Relaxed structures from a DFT study of interstitial H in amorphous In-Sn-Zn oxide (In:Sn:Zn = 1:1:1)

They can include metastable forms and reference structures, such as a clean host or a free molecule. Learned potentials proposed many of the starting structures, and made any amorphous part.

A periodic cell (HIn20O90Sn20Zn20, charge -1), relaxed in r2SCAN:
151
Lattice="12.3574 0 0 0 12.3574 0 0 0 12.3574" pbc="T T T"
In 10.246 7.73 0.147
Zn 6.547 9.146 0.055
O 11.651 1.129 0.233
O 0.062 7.542 0.161
O 11.775 4.047 0.323
O 10.727 9.813 0.399
O 1.829 9.939 0.749
In 0.741 5.636 0.772
O 8.311 8.725 0.906
O 4.194 0.205 1.017
Zn 6.026 0.567 1.147
O 7.2 2.04 1.179
Sn 9.236 10.914 1.173
O 7.144 11.185 1.318
O 6.683 6.436 1.387
Sn 4.585 6.721 1.436
O 2.445 6.986 1.38
O 4.927 8.81 1.399
Zn 12.319 9.805 1.446
In 3.705 10.605 1.491
Zn 6.613 4.255 1.621
O 1.231 2.052 1.664
O 4.565 4.569 1.658
Zn 2.865 1.162 2.172
O 9.886 7 2.237
O 9.782 0.298 2.251
Sn 11.745 1.099 2.284
O 10.503 2.784 2.365
Sn 7.937 7.54 2.496
O 12.217 11.501 2.459
Sn 8.63 1.928 2.627
O 8.207 3.996 2.716
In 10.32 4.846 2.679
O 12.354 5.689 2.694
O 2.601 11.73 3.014
O 0.107 8.662 3.112
O 9.078 10.242 3.116
Zn 3.776 4.1 3.328
O 5.042 10.824 3.337
Sn 7.069 10.865 3.338
O 4.662 6.81 3.431
O 7.173 0.552 3.549
In 1.58 7.061 3.503
O 6.867 8.843 3.532
Zn 11.037 7.511 3.767
O 3.296 2.212 3.914
In 4.799 8.791 3.904
In 1.086 10.553 3.882
O 7.836 6.288 4.04
O 2.64 8.951 4.046
O 12.094 1.482 4.227
O 5.692 4.026 4.333
O 2.571 5.276 4.254
Zn 3.849 11.966 4.458
O 8.906 2.247 4.672
Zn 7.741 3.899 4.687
O 10.362 5.75 4.69
Zn 5.899 5.934 4.652
In 9.84 10.389 5.045
In 1.449 2.006 5.239
O 10.005 8.306 5.392
O 11.947 10.379 5.369
O 7.481 10.784 5.353
O 0.718 6.885 5.537
In 7.702 0.741 5.621
Zn 10.659 1.588 5.625
In 4.735 2.695 5.65
O 2.046 11.784 5.703
Zn 11.856 5.26 5.761
Sn 8.68 6.684 5.86
O 4.979 12.308 5.943
Zn 2.786 8.931 6.008
O 4.79 9.39 5.983
O 9.671 12.24 5.95
O 0.922 3.924 6.103
O 6.58 7.069 6.067
O 8.143 4.802 6.334
Sn 2.403 5.448 6.264
O 3.586 7.11 6.258
Zn 12.05 8.436 6.356
O 3.007 1.948 6.619
O 6.543 2.229 6.567
O 0.069 1.159 6.826
Sn 6.09 10.731 6.851
O 4.066 4.338 6.959
Sn 0.436 11.466 6.958
O 1.36 9.447 7.114
Sn 5.19 7.714 7.333
O 10.054 2.384 7.417
In 3.365 0.09 7.47
O 11.13 4.984 7.548
O 7.345 12.143 7.632
O 9.07 7.145 7.826
O 11.199 10.807 7.907
Zn 9.539 11.889 7.893
In 11.977 2.983 8.016
In 8.663 3.78 8.016
O 6.527 9.114 8.038
O 1.754 6.049 8.087
O 11.85 7.993 8.327
Zn 3.175 2.975 8.368
O 4.788 11.207 8.351
In 6.244 1.353 8.537
O 1.649 11.88 8.549
Zn 5.349 4.599 8.609
O 3.777 8.604 8.639
In 1.658 8.106 8.729
O 5.661 6.465 8.806
Sn 10.717 6.411 8.896
O 4.205 1.435 8.979
O 1.392 3.314 8.983
O 6.85 3.332 9.116
O 8.939 10.196 9.16
In 8.029 8.286 9.301
O 9.208 0.488 9.507
O 9.345 4.99 9.61
In 11.089 9.715 9.683
O 3.72 4.42 9.789
Sn 1.712 5.06 9.877
Sn 4.423 10.055 9.931
O 11.965 5.423 10.244
O 11.602 2.582 10.33
O 10.066 7.905 10.337
O 1.005 9.544 10.37
O 6.679 0.632 10.491
O 1.951 6.939 10.516
Zn 4.997 7.182 10.471
Sn 7.943 11.43 10.506
Sn 1.308 11.633 10.506
O 11.673 11.692 10.531
O 6.157 10.304 10.84
O 3.291 11.423 10.833
Zn 3.888 0.944 11.003
Sn 10.425 1.002 10.996
O 6.943 7.633 10.963
O 1.832 1.131 11.18
Sn 10.43 4.275 11.181
O 3.835 8.731 11.315
In 7.123 2.527 11.363
O 9.227 2.679 11.441
H 8.393 10.05 11.549
O 4.968 2.251 11.788
In 4.311 4.155 11.846
Zn 7.589 6.035 11.843
O 1.924 4.224 11.863
O 4.333 6.209 11.915
O 6.587 4.423 11.961
Sn 1.928 8.303 11.971
O 9.075 12.272 12.041
Sn 0.702 2.511 12.082
O 9.501 5.719 12.285

A periodic cell (HIn20O90Sn20Zn20, charge -1), relaxed in HSE06:
151
Lattice="12.3574 0 0 0 12.3574 0 0 0 12.3574" pbc="T T T"
Zn 6.566 9.145 0.037
In 10.242 7.738 0.146
O 11.637 1.148 0.241
O 0.058 7.542 0.156
O 11.772 4.049 0.311
O 10.71 9.812 0.447
In 0.725 5.641 0.761
O 1.837 9.924 0.76
O 8.315 8.705 0.908
O 4.209 0.194 1.06
Zn 6.04 0.55 1.219
O 7.215 2.026 1.183
Sn 9.239 10.934 1.19
O 7.166 11.171 1.333
O 6.678 6.434 1.379
Sn 4.58 6.732 1.422
O 2.442 6.983 1.364
O 4.917 8.809 1.382
Zn 12.326 9.835 1.458
In 3.702 10.6 1.502
Zn 6.62 4.274 1.616
O 4.561 4.587 1.648
O 1.221 2.036 1.652
O 9.788 0.317 2.244
Zn 2.857 1.152 2.196
O 9.874 6.975 2.232
Sn 11.746 1.113 2.288
O 10.499 2.796 2.379
Sn 7.932 7.523 2.484
O 12.227 11.523 2.486
Sn 8.635 1.933 2.631
O 8.202 3.987 2.732
In 10.324 4.845 2.721
O 12.356 5.694 2.682
O 2.602 11.707 3.027
O 0.109 8.669 3.124
O 9.081 10.269 3.128
Zn 3.769 4.133 3.324
O 5.051 10.797 3.335
Sn 7.074 10.843 3.343
O 4.679 6.82 3.409
O 7.17 0.528 3.532
In 1.568 7.068 3.497
O 6.871 8.831 3.511
Zn 11.02 7.519 3.759
O 3.268 2.253 3.916
In 4.804 8.782 3.906
In 1.083 10.547 3.898
O 7.843 6.302 4.043
O 2.643 8.942 4.053
O 12.095 1.513 4.223
O 5.675 4.037 4.35
O 2.576 5.318 4.263
Zn 3.843 11.903 4.475
Zn 5.908 5.946 4.644
O 8.883 2.219 4.669
Zn 7.719 3.873 4.706
O 10.367 5.755 4.697
In 9.843 10.381 5.047
In 1.435 2.042 5.239
O 9.981 8.307 5.383
O 11.945 10.373 5.386
O 7.463 10.779 5.353
O 0.725 6.899 5.54
In 7.681 0.715 5.605
Zn 10.65 1.57 5.632
In 4.703 2.705 5.641
O 2.042 11.739 5.712
Zn 11.864 5.286 5.78
Sn 8.678 6.685 5.859
Zn 2.793 8.914 6.014
O 4.806 9.37 5.982
O 9.653 12.22 5.954
O 4.965 12.263 5.952
O 0.94 3.945 6.096
O 6.593 7.057 6.08
O 8.169 4.802 6.33
Sn 2.404 5.463 6.268
O 3.603 7.102 6.278
Zn 12.074 8.444 6.377
O 6.502 2.193 6.523
O 2.997 1.917 6.599
O 0.067 1.157 6.818
Sn 6.083 10.723 6.857
O 4.031 4.319 6.958
Sn 0.442 11.469 6.959
O 1.378 9.441 7.138
Sn 5.204 7.715 7.336
O 10.062 2.411 7.417
In 3.372 0.078 7.464
O 11.155 4.996 7.563
O 7.328 12.146 7.621
O 9.084 7.142 7.826
O 11.22 10.817 7.92
Zn 9.535 11.873 7.898
In 11.969 2.988 8.023
In 8.673 3.797 8.018
O 6.547 9.108 8.021
O 1.77 6.056 8.095
O 11.861 7.99 8.34
O 4.771 11.18 8.346
Zn 3.148 2.965 8.351
In 6.251 1.366 8.517
O 1.649 11.895 8.54
Zn 5.33 4.595 8.604
In 1.675 8.105 8.744
O 3.802 8.595 8.662
O 5.643 6.455 8.79
O 4.215 1.435 8.949
Sn 10.728 6.416 8.903
O 1.375 3.331 8.973
O 6.856 3.332 9.074
O 8.943 10.202 9.171
In 8.048 8.298 9.29
O 9.232 0.471 9.518
O 9.368 4.986 9.598
In 11.105 9.719 9.679
O 3.703 4.408 9.795
Sn 1.709 5.061 9.878
Sn 4.416 10.065 9.943
O 11.965 5.42 10.242
O 11.6 2.577 10.34
O 10.084 7.925 10.333
O 1.012 9.555 10.371
O 6.707 0.646 10.461
O 1.942 6.937 10.524
Zn 4.985 7.195 10.45
Sn 7.95 11.437 10.509
Sn 1.307 11.642 10.486
O 11.684 11.687 10.553
O 6.153 10.316 10.829
O 3.281 11.437 10.816
O 6.95 7.638 10.929
Zn 3.874 0.969 10.971
Sn 10.427 1.004 11.004
O 1.811 1.134 11.174
Sn 10.43 4.276 11.178
O 3.812 8.741 11.309
In 7.121 2.51 11.381
O 9.226 2.682 11.417
H 8.384 10.057 11.552
O 4.961 2.261 11.772
In 4.32 4.163 11.842
Zn 7.584 6.036 11.822
O 1.904 4.224 11.857
O 4.362 6.21 11.908
O 6.599 4.408 11.956
Sn 1.921 8.304 11.975
O 9.086 12.262 12.04
Sn 0.692 2.513 12.082
O 9.504 5.741 12.241

A periodic cell (HIn20O90Sn20Zn20, charge -1), relaxed in r2SCAN:
151
Lattice="12.3574 0 0 0 12.3574 0 0 0 12.3574" pbc="T T T"
O 12.269 6.967 0.007
O 9.592 5.514 0.143
O 11.741 0.932 0.19
O 11.873 3.797 0.244
In 10.29 7.745 0.202
O 1.582 10.983 0.163
O 10.703 9.838 0.456
Zn 12.139 11.059 0.662
O 8.252 8.891 0.774
O 4.095 0.25 0.987
In 0.795 5.251 1.028
Zn 5.919 0.623 1.075
Sn 9.096 10.911 1.101
O 7.114 2.092 1.158
In 3.447 10.651 1.153
O 6.585 6.59 1.296
O 7.067 11.311 1.286
Sn 4.434 6.705 1.48
O 1.217 2.062 1.581
Zn 6.554 4.255 1.625
O 4.252 8.79 1.629
O 4.582 4.516 1.695
O 2.344 6.521 1.657
O 9.676 0.399 1.921
Zn 2.755 1.057 2.192
Sn 11.688 1.277 2.248
O 9.747 7.145 2.216
O 10.392 2.844 2.296
Sn 7.808 7.68 2.433
O 12.021 11.661 2.503
Sn 8.54 1.947 2.571
In 10.104 4.941 2.626
O 8.108 4.035 2.731
O 12.164 5.484 2.8
O 2.449 11.536 2.904
O 0.052 8.416 3.043
O 8.993 10.354 3.104
Sn 6.98 10.971 3.308
Zn 3.77 4.046 3.36
O 6.71 8.957 3.415
O 4.987 10.965 3.357
O 4.638 6.825 3.464
O 7.169 0.637 3.562
In 1.497 6.914 3.599
In 0.876 10.288 3.554
In 4.602 8.902 3.748
Zn 10.915 7.536 3.785
O 3.261 2.082 3.93
O 7.783 6.395 3.972
O 2.482 8.858 4.098
O 12.096 1.715 4.179
O 2.534 5.12 4.347
O 5.627 4.014 4.375
Zn 3.702 11.934 4.424
O 8.871 2.314 4.608
Zn 5.871 5.968 4.629
Zn 7.62 3.861 4.72
O 10.286 5.799 4.726
In 9.851 10.437 5.035
In 1.447 1.901 5.296
O 11.994 10.295 5.284
O 7.481 10.873 5.343
Zn 10.617 1.831 5.389
O 9.924 8.357 5.395
In 7.775 0.729 5.62
In 4.711 2.593 5.636
O 0.708 6.755 5.623
O 2.099 11.926 5.702
O 9.758 0.004 5.789
Zn 11.786 5.207 5.772
Sn 8.635 6.696 5.817
O 4.951 0.012 5.925
O 4.771 9.37 5.929
Zn 2.796 8.856 5.989
O 6.577 7.036 6.087
O 0.852 3.848 6.205
O 8.147 4.795 6.305
Sn 2.403 5.378 6.335
O 3.572 7.052 6.305
Zn 12.063 8.378 6.311
O 6.595 2.216 6.488
O 2.977 1.986 6.685
Sn 6.049 10.752 6.769
O 0.029 1.038 6.909
Sn 0.575 11.326 6.899
O 4.104 4.294 6.994
O 1.379 9.38 7.088
O 10.154 2.414 7.283
Sn 5.176 7.718 7.324
In 3.384 0.104 7.5
Zn 10.393 0.299 7.649
O 11.094 4.938 7.63
O 9.062 7.043 7.823
O 11.25 10.878 7.809
O 7.33 12.088 7.763
In 12.108 2.989 8
In 8.802 3.857 7.984
O 6.532 9.129 7.978
O 1.792 6.02 8.153
O 11.848 7.951 8.262
O 4.81 11.186 8.29
In 6.253 1.482 8.45
Zn 3.213 2.984 8.421
Zn 5.446 4.629 8.533
O 1.734 11.741 8.554
O 3.816 8.594 8.699
O 5.723 6.484 8.788
In 1.706 8.099 8.762
Sn 10.705 6.423 8.922
O 4.255 1.44 8.968
O 6.96 3.409 9.042
O 1.446 3.364 9.107
In 8.052 8.263 9.217
O 9.115 10.036 9.221
O 9.456 0.633 9.271
In 11.168 9.72 9.581
O 9.427 4.921 9.718
O 3.873 4.41 9.812
Sn 8.039 11.612 9.796
Sn 4.762 9.995 9.86
Sn 1.938 5.097 9.959
O 6.814 0.751 10.33
O 11.599 2.499 10.287
O 12.029 5.494 10.344
O 0.921 9.447 10.261
O 10.184 7.826 10.393
O 6.678 10.319 10.487
Sn 1.49 11.47 10.546
O 11.78 11.631 10.543
O 2.031 6.98 10.574
Zn 5.202 7.02 10.55
O 3.563 11.29 10.787
O 7.22 7.436 10.886
Sn 10.461 0.845 10.982
Zn 3.982 0.875 10.956
O 1.963 1.087 10.968
H 12.131 6.192 11.117
In 7.153 2.538 11.34
Sn 10.429 4.11 11.266
O 4.817 8.776 11.409
O 9.265 2.489 11.536
O 9.07 11.835 11.627
O 5.034 2.205 11.754
Sn 0.811 2.365 11.908
O 2.019 4.117 11.867
In 4.35 4.106 11.9
Zn 7.744 5.939 11.913
O 4.253 6.181 11.947
O 6.609 4.423 11.963
Zn 6.661 9.045 12.042
Sn 1.613 8.21 12.178

A periodic cell (HIn20O90Sn20Zn20, charge -1), relaxed in HSE06:
151
Lattice="12.3574 0 0 0 12.3574 0 0 0 12.3574" pbc="T T T"
O 9.584 5.542 0.072
O 11.723 0.949 0.199
O 11.861 3.819 0.242
In 10.282 7.742 0.19
O 1.584 10.96 0.151
O 10.693 9.836 0.481
Zn 12.133 11.074 0.648
O 8.26 8.874 0.778
O 4.1 0.231 1.022
In 0.768 5.292 1.007
Zn 5.928 0.588 1.135
Sn 9.102 10.912 1.112
O 7.124 2.063 1.169
In 3.424 10.649 1.176
O 6.576 6.575 1.291
O 7.086 11.285 1.302
Sn 4.411 6.708 1.476
O 1.201 2.044 1.581
Zn 6.57 4.315 1.622
O 4.214 8.786 1.632
O 4.585 4.528 1.69
O 2.344 6.482 1.687
O 9.682 0.394 1.933
Zn 2.752 1.056 2.211
O 9.733 7.111 2.199
Sn 11.689 1.272 2.257
O 10.393 2.831 2.317
Sn 7.803 7.654 2.414
O 12.044 11.667 2.496
Sn 8.544 1.936 2.574
O 8.12 4.023 2.73
In 10.114 4.92 2.674
O 12.152 5.493 2.785
O 2.447 11.522 2.925
O 0.06 8.419 3.078
O 9.001 10.366 3.117
Sn 6.992 10.944 3.317
Zn 3.766 4.069 3.358
O 4.657 6.833 3.448
O 6.718 8.941 3.386
O 5.005 10.943 3.366
O 7.177 0.608 3.549
In 1.5 6.92 3.602
In 0.869 10.288 3.568
In 4.608 8.894 3.737
Zn 10.897 7.536 3.763
O 3.245 2.113 3.938
O 7.783 6.403 3.975
O 2.492 8.86 4.105
O 12.099 1.703 4.184
O 5.62 4.024 4.394
O 2.544 5.149 4.365
Zn 3.704 11.886 4.444
O 8.856 2.287 4.604
Zn 5.872 5.982 4.635
Zn 7.611 3.843 4.725
O 10.287 5.799 4.728
In 9.852 10.431 5.04
In 1.442 1.902 5.303
O 11.992 10.303 5.298
O 7.468 10.865 5.348
Zn 10.606 1.802 5.394
O 9.905 8.356 5.38
In 7.756 0.708 5.604
In 4.688 2.613 5.636
O 0.72 6.767 5.623
O 2.091 11.923 5.718
Zn 11.801 5.231 5.778
Sn 8.637 6.694 5.81
O 9.735 12.343 5.806
O 4.792 9.351 5.93
O 4.941 12.325 5.936
Zn 2.813 8.844 5.991
O 6.592 7.022 6.108
O 0.866 3.849 6.199
O 8.176 4.793 6.293
Sn 2.406 5.386 6.34
O 3.588 7.046 6.329
Zn 12.086 8.39 6.32
O 6.56 2.176 6.458
O 2.979 1.965 6.676
Sn 6.046 10.745 6.778
O 0.019 1.034 6.91
Sn 0.585 11.327 6.912
O 4.076 4.283 6.997
O 1.399 9.386 7.095
O 10.162 2.434 7.29
Sn 5.189 7.723 7.33
In 3.391 0.096 7.502
O 11.125 4.957 7.628
Zn 10.409 0.298 7.653
O 9.079 7.048 7.811
O 11.274 10.876 7.825
O 7.317 12.085 7.774
In 12.106 3.007 7.981
In 8.799 3.861 7.977
O 6.549 9.126 7.97
O 1.801 6.021 8.153
O 11.858 7.95 8.265
O 4.798 11.163 8.283
In 6.261 1.492 8.441
Zn 3.194 2.972 8.415
Zn 5.428 4.631 8.534
O 1.732 11.761 8.559
O 3.83 8.598 8.714
O 5.691 6.483 8.786
In 1.72 8.097 8.758
O 4.266 1.44 8.95
Sn 10.714 6.428 8.915
O 6.957 3.417 8.99
O 1.428 3.375 9.092
In 8.074 8.275 9.19
O 9.12 10.045 9.248
O 9.48 0.614 9.281
In 11.177 9.721 9.58
O 9.455 4.909 9.687
O 3.854 4.398 9.82
Sn 8.045 11.624 9.799
Sn 4.754 10.013 9.87
Sn 1.935 5.091 9.954
O 0.929 9.454 10.247
O 6.844 0.782 10.31
O 11.6 2.501 10.31
O 12.026 5.5 10.334
O 10.198 7.833 10.377
Zn 5.182 7.053 10.543
O 6.665 10.359 10.478
Sn 1.488 11.48 10.547
O 2.02 6.971 10.559
O 11.784 11.624 10.573
O 7.226 7.457 10.846
O 3.551 11.312 10.764
Zn 3.962 0.9 10.941
Sn 10.46 0.849 10.992
O 1.937 1.093 10.99
H 12.126 6.193 11.089
Sn 10.425 4.111 11.256
In 7.146 2.516 11.385
O 4.831 8.802 11.409
O 9.261 2.497 11.519
O 9.072 11.842 11.639
O 5.02 2.216 11.757
Sn 0.79 2.377 11.923
O 1.995 4.122 11.859
In 4.351 4.114 11.901
Zn 7.734 5.938 11.854
O 4.261 6.183 11.949
O 6.616 4.411 11.955
Zn 6.691 9.062 12.01
Sn 1.609 8.23 12.139
O 12.264 6.996 12.354

A periodic cell (In20O90Sn20Zn20), relaxed in r2SCAN:
150
Lattice="12.3574 0 0 0 12.3574 0 0 0 12.3574" pbc="T T T"
O 9.622 5.555 0.143
O 12.305 7.244 0.148
O 11.712 0.984 0.237
In 10.261 7.734 0.21
O 11.848 3.838 0.31
O 10.652 9.799 0.491
O 1.703 10.015 0.591
Zn 12.195 10.917 0.552
O 8.191 8.9 0.832
In 0.737 5.409 0.896
O 4.087 0.246 1.023
Zn 5.927 0.642 1.084
O 7.135 2.093 1.197
Sn 9.089 10.895 1.162
O 6.615 6.558 1.356
O 2.316 6.889 1.409
O 7.056 11.324 1.355
Sn 4.494 6.715 1.481
In 3.619 10.65 1.47
O 1.212 2.053 1.628
Zn 6.541 4.253 1.668
O 4.534 4.546 1.703
O 4.466 8.774 1.669
O 9.695 0.376 2.016
O 9.747 7.14 2.242
Zn 2.78 1.125 2.257
Sn 11.698 1.238 2.281
O 12.133 11.623 2.328
O 10.422 2.829 2.38
Sn 7.817 7.684 2.48
Sn 8.555 1.945 2.624
In 10.154 4.935 2.604
O 8.136 4.039 2.739
O 12.236 5.54 2.744
O 2.452 11.634 3.008
O 0.031 8.451 3.142
O 8.991 10.34 3.161
Zn 3.754 4.087 3.384
O 4.962 10.915 3.375
Sn 6.977 10.972 3.369
O 4.618 6.767 3.482
O 6.751 8.949 3.528
In 0.872 10.318 3.545
O 7.161 0.635 3.62
In 1.466 6.957 3.579
Zn 10.886 7.548 3.811
In 4.667 8.815 3.849
O 3.259 2.164 3.966
O 7.792 6.396 4.022
O 2.52 8.889 4.066
O 12.106 1.572 4.225
O 2.502 5.204 4.314
O 5.656 4.024 4.368
Zn 3.718 11.902 4.513
O 8.875 2.31 4.663
Zn 7.674 3.906 4.708
O 10.297 5.793 4.708
Zn 5.89 5.96 4.67
In 9.816 10.437 5.095
In 1.456 1.918 5.325
O 11.97 10.379 5.296
Zn 10.623 1.789 5.439
O 7.47 10.878 5.406
O 9.964 8.36 5.465
O 0.697 6.773 5.647
In 7.752 0.749 5.678
In 4.722 2.658 5.659
Zn 11.777 5.21 5.775
O 2.116 11.94 5.768
Sn 8.648 6.699 5.863
O 9.729 12.349 5.878
Zn 2.762 8.902 5.978
O 4.763 9.387 5.982
O 4.97 12.34 5.97
O 6.57 7.072 6.111
O 0.861 3.866 6.202
O 8.131 4.806 6.33
Sn 2.369 5.42 6.331
O 3.533 7.098 6.334
Zn 12.037 8.373 6.353
O 6.56 2.211 6.561
O 3.007 2.009 6.708
O 0.009 1.06 6.921
Sn 6.053 10.756 6.852
Sn 0.545 11.353 6.899
O 4.081 4.352 6.983
O 1.35 9.399 7.101
O 10.122 2.399 7.356
Sn 5.159 7.729 7.352
In 3.392 0.133 7.524
O 11.057 4.933 7.6
Zn 10.374 0.312 7.716
O 9.111 7.045 7.851
O 7.314 12.091 7.854
In 12.081 3.011 8.03
In 8.772 3.874 8.017
O 11.3 10.919 7.964
O 6.506 9.135 8.069
O 1.753 6.019 8.184
O 11.876 7.971 8.34
Zn 3.216 3.013 8.442
O 4.78 11.201 8.357
In 6.218 1.489 8.526
Zn 5.398 4.641 8.57
O 1.708 11.791 8.552
O 3.797 8.605 8.715
O 5.735 6.49 8.8
In 1.723 8.083 8.756
Sn 10.775 6.381 8.98
O 4.21 1.44 9.052
O 1.441 3.296 9.12
O 6.919 3.43 9.085
In 8.053 8.199 9.248
O 9.064 10.013 9.313
O 9.495 0.557 9.37
O 9.392 4.95 9.735
In 11.122 9.671 9.65
O 3.792 4.447 9.825
Sn 4.719 9.996 9.91
Sn 8.006 11.598 9.884
Sn 1.786 5.074 9.983
O 11.629 2.439 10.342
O 12.033 5.331 10.269
O 6.833 0.783 10.395
O 10.17 7.812 10.41
O 1.065 9.411 10.376
Zn 5.18 7.022 10.545
Sn 1.497 11.454 10.477
O 2.092 6.986 10.621
O 6.584 10.379 10.619
O 11.847 11.47 10.831
O 7.179 7.46 10.94
O 3.471 11.265 10.869
Zn 3.944 0.868 11.054
Sn 10.416 0.886 11.087
O 1.916 0.965 11.19
Sn 10.496 4.171 11.238
In 7.167 2.576 11.382
O 4.691 8.748 11.429
O 9.279 2.564 11.552
O 9.053 11.852 11.712
O 5.021 2.211 11.806
O 1.988 4.135 11.901
In 4.328 4.116 11.891
Zn 7.745 5.943 11.942
Sn 0.777 2.386 11.983
O 6.596 4.437 12.009
O 4.295 6.176 11.963
Sn 1.642 8.191 12.139
Zn 6.575 9.041 12.111
